Computed values

| Formula | Space group | Case | Functional | Remark | Result |
|---|---|---|---|---|---|
| Ti(N(CH3)2)2 adsorbed on N/Ti-terminated TiN(100) | - | - | rev-vdW-DF2 | this method missed its lab check | energy of formation from Ti(s), CH₄(g), NH₃(g) and H₂(g) 1.76 eV |
| beta-Si3N4 | P63/m | Ir on Si's site, net spin 0 μB at charge -3 and 1 μB at charge -4 | DFT-r2SCAN | an unsure charge correction; such values missed their lab check | emission FWHM at 0 K for hole capture in charge state -4 0.47 eV |
| m-HfO₂ (1̄11) slab in vacuum (P21/c, 6 cation layers) | - | bare, doped with 1 Ce for Hf per 44 Å² cell, dopants in the middle layers | r²SCAN+rVV10 | not checked against measurements; the k-mesh can miss a band edge | ionization energy of the surface with the higher vacuum level 6.82 eV; ionization potential (IP) at the face with the lower vacuum level 6.78 eV; electron affinity (E_vac − EC), higher-E_vac face 5.06 eV; EEA on the low-vacuum-level side of the slab 5.03 eV; calculated energy band gap (counting any surface states) 1.75 eV |
| gaseous Te(vinyl) | - | name: vinyltellurium | binary-encounter-Bethe (BEB) theory on Hartree-Fock orbitals with an ωB97M-V threshold | not checked against measurements | total electron impact ionisation cross-section at 10 eV 0.608 Å²; total electron impact ionisation cross-section at 12 eV 1.52 Å²; total electron impact ionisation cross-section at 15 eV 3.17 Å²; total electron impact ionisation cross-section at 20 eV 5.38 Å²; total electron impact ionisation cross-section at 30 eV 8.21 Å²; total electron impact ionisation cross-section at 50 eV 10.0 Å² |
| antipolar orthorhombic (Pbca) Hf0.5Zr0.5O2 with Ca on 3.12% of the cation sites and compensating vacancies on 1.56% of the O sites | - | clamped to the polar phase's (111) plane at -2% biaxial strain, in its own lowest orientation, one quasi-random Zr16Hf15CaO63 cell | r²SCAN+rVV10 | - | mean Ca charge state from Bader partitioning, positive for electron loss 1.57 e; mean Hf charge state from Bader partitioning, positive for electron loss 2.72 e; mean Zr charge state from Bader partitioning, positive for electron loss 2.68 e; mean O charge state from Bader partitioning, positive for electron loss -1.35 e |
| cubic yttria | - | Tiᵢ, in the growth that favours it most, with chemical potentials relative to the elements of 0 eV for Ti | r²SCAN with HSE06 band edges | a lower state may be missing; an unsure finite-size correction; not checked against measurements | formation energy at the VBM for charge state +4 -10.70 eV; formation energy at the VBM for charge state +3 -8.13 eV; midgap formation energy 0.35 eV |
| alpha-quartz silica | P3₂21 | Sn_Si, charge -1, spin 1/2, about C1 symmetry, nucleus: O with 2 Si at 1.61 to 1.62 Å, 3.33 Å from the atom with the most spin | DFT-HSE06 | a lower, rearranged state exists | smallest-magnitude principal value of the ¹⁷O hyperfine tensor -18.2 MHz; principal component of A(¹⁷O) with the second-largest magnitude -18.2 MHz; ¹⁷O principal hyperfine coupling constant (largest in magnitude) -23.7 MHz; core correction A1c to the ¹⁷O Fermi-contact hyperfine coupling 0.97 MHz |
| LiNbO3-type lithium tantalate | - | Hf_Ta, in the growth that favours it most, with chemical potentials relative to the elements of -9.21 eV for Hf and -8.51 eV for Ta | r²SCAN with HSE06 band edges | not checked against measurements | formation energy at the VBM for charge state +3 -0.68 eV; formation energy at the VBM for charge state +2 0.31 eV; formation energy at the VBM for charge state +1 1.42 eV; formation energy at the VBM for charge state -1 3.06 eV; midgap formation energy 0.35 eV |
| bare W(110) | - | reaction HfCl4 → HfCl3* + Cl* at a full inhibitor layer of CF3COOH (bound by CF3COOH → C2OF3* + O* + ½ H2; 3.4 per nm²), less one molecule per cell,, 1.48 nm² cell | optB88-vdW//r²SCAN+rVV10 | not checked against measurements; an unconfirmed saddle | ETS relative to the separated reactants -1.55 eV; shift of the transition-state energy by the inhibitor, inhibited less uninhibited surface, each at its best site 0.90 eV |
| amorphous multicomponent oxide with In, Ga and Zn cations in a mole ratio of 3:1:2 | - | Ga atom (bonded to 4 O; 3.60 Å from the defect) at interstitial H (charge -1; as H on metal; nearest metals Zn at 1.8 Å, In at 1.9 Å, In at 2.8 Å, Zn at 3.1 Å and Ga at 3.3 Å) | DFT-r2SCAN | not checked against measurements; a learned potential made the glass; usually not the lowest form at this charge; without the cell's charged background, about 0.2 eV higher per unit of positive charge; with the core hole its sign may differ | Ga 1s binding energy shift without final-state effects, relative to the Ga average in the defect-free film -0.06 eV; change in the atom's initial-state Ga 1s binding energy on introducing the defect -0.03 eV |
| bare RuAl (110) substrate | - | surface Ru atom (bonded to H, 6 Al and 4 Ru; 0.1 Å above the adsorbate-free surface's top heavy atom) beside reacted MeSH (split into CH3S (on Ru) and H (on Ru)), coverage 1.00 per nm² | PBEsol ΔSCF on r²SCAN+rVV10 geometries | its lab check passed, but had no case like this; other products may be lower | Ru 3d5/2 CLS relative to the substrate component -0.06 eV |
| isolated neutral He–Cs diatomic system | - | lowest electronic state found, head-on collision, by centre-of-mass energy | scalar-relativistic Hartree-Fock | not checked against measurements | distance of closest approach at 1 eV 2.149 Å; distance of closest approach at 3 eV 1.799 Å; distance of closest approach at 10 eV 1.405 Å; distance of closest approach at 30 eV 1.041 Å; distance of closest approach at 100 eV 0.725 Å; distance of closest approach at 300 eV 0.4907 Å |